DFT results

We ran ωB97M-V//ωB97X-D3(BJ) on gaseous Bi(SiH3) (name: (silyl)bismuth) and found that its change in the cation's energy on relaxing from the neutral's geometry is -0.12 eV and its change in the anion's energy on relaxing from the neutral's geometry is -0.08 eV.
When the reaction HCN* → CN* + H* on Co(0001) is calculated with rev-vdW-DF2 (remark: this method missed its lab check), the activation barrier from the adsorbed reactant is 0.93 eV and the energy of the transition state relative to the gas-phase reactant is -0.98 eV.
We ran LAK on r²SCAN geometries on an O atom (bonded to 2 In and 2 Zn at 1.90 to 2.25 Å) in amorphous In-Ga-Zn-O (In:Ga:Zn = 5:1:6) (undefected host, quenched structure no. 4) (remark: such values missed their lab check; a learned potential made the glass) and found that its quadrupole coupling C_Q of ¹⁷O is -2.47 MHz.
When gaseous cyclo[CH(CH2CH3)CH2CH2CH2CH2] (10 Pa mixed with 100 Pa of N2) is calculated with unimolecular rate theory on ωB97M(2)//PBE0-D3(BJ) (remark: the same calculation in ωB97M-V missed its lab check on main-group rates; faster routes may be missing), the log10 of an upper bound on the total one-step unimolecular decomposition rate in s⁻¹ (100 °C) is -30.4, the log10 of an upper bound on the total one-step unimolecular decomposition rate in s⁻¹ (200 °C) is -19.6, the log10 of an upper bound on the total one-step unimolecular decomposition rate in s⁻¹ (300 °C) is -12.7, the log10 of an upper bound on the total one-step unimolecular decomposition rate in s⁻¹ (400 °C) is -7.7 and the temperature at which an upper bound on the total one-step unimolecular decomposition rate reaches 0.01 s⁻¹ is 570 °C.
When the reaction O-H* + Hf(OtBu)4 → O-Hf(OtBu)3* + tBuOH (Hf(OtBu)4 = tetrakis(tert-butoxo)hafnium) at a full inhibitor layer of ethanol (bound by EtOH + OH* → C2H5O* + H2O; 5.9 per nm²) on amorphous HfO2 with 6.7 OH per nm² (1.19 nm² cell) is calculated with rev-vdW-DF2//r²SCAN+rVV10 (remark: not checked against measurements; a lower path may exist; from a constrained structure, not a true saddle; one patch of a glass that a learned potential made), the transition-state energy (relative to the separated reactants) is 5.08 eV and the shift of the transition-state energy by the inhibitor (inhibited less uninhibited surface, each at its best site) is 6.58 eV.
When the surface reaction CHCHCHCHCHO* + O* ⟶ CHCCHCHCHO* + OH* on the Mo(110) slab is calculated with rev-vdW-DF2, the C-H distance in the transition state (breaking bond) is 1.57 Å, the H-O distance in the transition state (forming bond) is 1.26 Å, the magnitude of the transition state's imaginary frequency (rigid slab) is 1529 cm-1, the net Bader charge on the adsorbate in the transition state is -3.15 e and the zero-point correction to the forward barrier is -0.21 eV.
When ZrO2:Y (Pca2₁, 6.25% cation-site substitution, 1.56% of O sites vacant for charge balance) ((001) film, ε_xx = ε_yy = +3%, single SQS cell (Zr30Y2O63), lowest unconstrained switching pathway found, 32 f.u. switched) is calculated with r²SCAN+rVV10 (remark: not checked against measurements; the path passes a structure below both polar states; its saddle is one of uniform reversal), the switching barrier is 15.4 meV per formula unit.
When B12 Zr1 in Fm-3m, #225 (r²SCAN geometry) is calculated with HSE06 + Boltzmann transport with a constant mean free path (remark: the same calculation in r2SCAN missed its lab check), the ordinary weak-field Hall coefficient at 295 K (negative if electron-like) is -2.30 ×10⁻¹⁰ m³/C.
When a C atom (bonded to 3 H and C) of intact adsorbed EtSH on bare RuAl(110) (coverage 1.00 per nm²) is calculated with PBEsol ΔSCF on r²SCAN+rVV10 geometries (remark: not checked against measurements; at best metastable, as a reacted form is lower; the hole is probably overscreened in this small cell), the core-level C 1s binding-energy shift (relative to C bonded to 3 H and C in gaseous EtSH, after adding the adsorbate-free surface's work function) is -0.81 eV.
When ZB AlN containing 8.33% boron (cation basis) (zero external stress, random alloy modelled by one Al44B4N48 SQS) is calculated with DFT-r2SCAN (remark: not checked against measurements), the energy relative to the wurtzite phase is 55.3 meV per formula unit.
We ran RPBE on rescaled rev-vdW-DF2 geometries on the Al3Ta(110) slab with one W atom substituted at the Ta site 4.0 Å below its Al-terminated surface (remark: the same calculation in rev-vdW-DF2 missed its lab check on pure metals) and found that its substitution energy (W taken from solid W, Ta returned to solid Ta) is 0.62 eV.
When a ferroelectric Pca2_1 Hf0.5Zr0.5O2(111) film sandwiched between Ru(0001) electrodes under short-circuit conditions (6 cation planes thick, ordered alloy, hcp Ru strained to fit the film, abrupt single-domain model, polarization counted from cubic fluorite, with 1/2 H added for each outermost cation at its top interface) is calculated with TASK on r²SCAN+rVV10 geometries (remark: not checked against measurements; such voltages were far off in lab checks, mostly with the wrong sign), the built-in voltage (top electron barrier minus bottom, at zero displacement field) is 0.00 V.
We ran rev-vdW-DF2 on the step from cyclo[CCCH2CHCHCHCH2CH]* and O* (initial state) to cyclo[CCCH2CHCHCCH2CH]* and OH* (final state) on the Rh(211) facet (remark: not checked against measurements) and found that its reaction energy (each species adsorbed separately) is 0.25 eV.
We ran DD-RSH-CAM on Mo on C's site in 4H-SiC in P63mc (on the 2b site with 4 Si neighbours at a mean 1.88 Å) and found that its emission width at 300 K (hole capture at charge 0) is 0.37 eV.
We ran DFT-HSE06 on a substitutional arsenic impurity at the oxygen site (AsO) in cubic Y2O3 in Ia-3, #206 (remark: an unsure finite-size correction; the host's gap may be too narrow; not checked against measurements) and found that its transition level above valence band (+5/+3) is 1.95 eV and its transition level below conduction band (+5/+3) is 3.70 eV.
We ran ωB97M-V//ωB97X-D3(BJ) on the gas-phase dissociation GaMe(NMe2)⁺ → GaMe + NMe2⁺ (remark: not checked against measurements; a ground state's spin is unsure; the ion is taken intact, though it has a lower isomer) and found that its dissociation energy at 0 K is 4.21 eV.
We ran optB88-vdW//rev-vdW-DF2 on the (131) surface of TiSi2 in Fddd (outer planes as cut: TiSi2/TiSi/Si/TiSi2 at depths of 0.0/1.7/1.8/2.3 Å, axes: 4.8 × 8.3 × 8.5 Å) (remark: not checked against measurements; in this method the crystal is unstable against its neighbouring phases; the surface reconstructs far from this termination) and found that its surface energy is 2.10 J/m2.
When polar orthorhombic (Pca21) ZrO2 ((111) film at -3% biaxial strain, uniform polarization reversal with the polar and spacer layers swapping roles) is calculated with HSE06 on r²SCAN+rVV10 geometries (remark: not checked against measurements; the path passes a structure below both polar states), the switching barrier is 14.7 meV per formula unit.
We ran CCSD(T)//ωB97X-D3(BJ) on the gas-phase dissociative electron attachment e⁻ + MoMeF3 → MoF3 + CH3⁻ (remark: not checked against measurements) and found that its thermochemical threshold energy at 0 K is 2.19 eV.
We ran r²SCAN+rVV10 on a full inhibitor layer of 1,2,4-triazole (bound by triazole → C2H3N3*) on clean Ru(0001) (lateral cell area 1.57 nm², 3.8 molecules per square nanometre) and found that its work function is 3.03 eV.
We ran DFT-r2SCAN on aluminum diffusion by exchange with a vacancy in Hf1 N1 in Fm-3m, #225 (substituting for Hf, as a complex with a vacant Hf site) (remark: this method missed its lab check) and found that its activation energy of diffusion at a fixed vacancy concentration is 4.05 eV.
When the removal of one surface atom as AlF3(g) on F adsorbed on clean Al(100), coverage 9.4 nm⁻² (1.27 nm² slab cell) is calculated with RPBE//r²SCAN+rVV10 (remark: not checked against measurements; a rebuilt layer, which a real surface needn't reach; an upper bound), the removal energy (at the easiest site found, with any ligands taken from the surface) is 1.33 eV.
When near-interfacial V_O in an amorphous SiO2/InGaZnO4 bilayer, both layers amorphous (0.3 Å into the amorphous SiO2 from interface 1, total charge 0, reaction: the O vacancy + H2 → 2 H on its cations) is calculated with r²SCAN+rVV10 (remark: one path at one site in one model; may include a change elsewhere in the stack; not checked against measurements), the forward barrier is 1.34 eV, the reverse barrier is 2.21 eV and the reaction energy (final less initial state) is -0.87 eV.
We ran rev-vdW-DF2 on CH3NH* on Al/Co-terminated CoAl(110) and found that its net Bader charge on the adsorbate is -0.66 e, its work function change on adsorption (one adsorbate per 0.91 nm²) is -0.57 eV and its highest harmonic wavenumber of the adsorbate is 3333 cm-1.
When the gas-phase reaction Al(iPr-amd)I2 → AlI2 + iPr-amd (iPr-amd: N,N'-diisopropylacetamidinate) is calculated with RPBE//PBE0-D3(BJ) (remark: not checked against measurements), the reaction enthalpy at 298 K is 408.3 kJ/mol.
When the polar Pca2₁ phase of HfO2 with 6.25 cat.% Y and 6.25 cat.% Nb ((001) film with ε_xx = ε_yy = -2% in the film plane, one quasirandom Hf28Y2Nb2O64 supercell, monodomain, index 1 for the long axis, index 3 for the polarization direction relative to fluorite) is calculated with DFT-PBEsol (remark: not checked against measurements), the piezoelectric constant e33 is -0.75 C/m², the piezoelectric constant e31 is -0.92 C/m², the piezoelectric constant e32 is -1.45 C/m², the piezoelectric constant e15 is -0.02 C/m² and the piezoelectric constant e24 is 0.88 C/m².
When the gas-phase reaction In(NEtMe)3 + H2O → In(NEtMe)2(OH) + HNEtMe is calculated with transition-state theory on ωB97M(2)//PBE0-D3(BJ) (remark: not checked against measurements; the saddle lies below the separated products; the reactants first form a complex; the barrier from the reactants' complex may be much higher), the log10 of the rate per molecule in s⁻¹ under 100 Pa of the co-reactant (200 °C) is 6.9, the log10 of the rate per molecule in s⁻¹ under 100 Pa of the co-reactant (300 °C) is 6.0 and the log10 of the rate per molecule in s⁻¹ under 100 Pa of the co-reactant (400 °C) is 5.4.
When the reaction SiHCl3(g) → SiHCl2* + Cl* (dissociative adsorption; SiHCl2 goes to the Si atom and Cl to the Sb atom) at the two atoms of one dimer (bare Si and bare Sb) on otherwise H-passivated Si(001)-2×1 surface (in-plane supercell area 2.36 nm²) is calculated with r²SCAN+rVV10 (remark: other bonds change too; the surface rearranged as it relaxed), the zero-point correction to the activation barrier (from the start of the path) is -0.04 eV, the zero-point correction to the transition-state energy (relative to the separated reactants) is -0.04 eV and the zero-point correction to the reaction energy (from the separated reactants to the product) is 0.00 eV.
We ran RPBE on r²SCAN geometries on As on W's site at the coherent twin boundary on (112) in W in Im-3m, #229 (remark: not checked against measurements) and found that its segregation energy (on the site nearest the fault plane, negative if bound) is -0.148 eV and its segregation energy (on the lowest site near the fault, negative if bound) is -0.528 eV.
We ran HSE06 on r²SCAN geometries on C-substituted InAs (F-43m, As-site dopant fraction 6.25%, dopant concentration 1.1×10²¹ cm⁻³) (ordered doping with neutral centers, lattice parameters constrained to undoped r2SCAN+rVV10 values, excluding spin-orbit coupling) (remark: not checked against measurements) and found that its band velocity relative to the undoped band's (corrected for the array's band folding, at the Fermi surface) is 0.96, its spectral weight kept by the unfolded band (at the Fermi surface) is 95 %, its share of the band on C (at the Fermi surface) is 3.1 % and its share of the band on the replaced atom before doping (at the Fermi surface) is 4.6 %.
We ran r²SCAN+rVV10 on a polar orthorhombic Hf0.5Zr0.5O2(111) thin film (space group Pca2_1) with nickel (111) top and bottom electrodes shorted together (6-cation-layer ordered-alloy film, fcc Ni coherently strained to it, single domain, atomically abrupt interfaces, cubic fluorite as the polarization reference, P pointing from layer 1 to the last layer) (remark: not checked against measurements) and found that its density of states at the Fermi level in cation plane 1 is 0.041 per eV per cation, its density of states at the Fermi level in cation plane 2 is 0.0025 per eV per cation, its density of states at the Fermi level in cation plane 3 is 0.00015 per eV per cation, its density of states at the Fermi level in cation plane 4 is 0.00019 per eV per cation, its density of states at the Fermi level in cation plane 5 is 0.0030 per eV per cation and its density of states at the Fermi level in cation plane 6 is 0.069 per eV per cation.
When an O atom (bonded to 1 Ga and 2 Zn; to 2 Ga and 1 Zn without the defect; 3.50 Å from the defect) at an O vacancy holding one H (charge +1; as H on metal; the missing O was bonded to 2 In, 1 Ga and 1 Zn; nearest metals Ga at 1.8 Å, In at 2.2 Å, In at 2.6 Å, Zn at 3.6 Å and Zn at 3.7 Å) in underdense amorphous InGaZnO4 of density 5.53 g/cm³ is calculated with HSE06 on r²SCAN geometries (remark: such values missed their lab check; a learned potential made the glass; includes a lasting rearrangement of the glass), the quadrupole coupling C_Q of ¹⁷O is 4.16 MHz.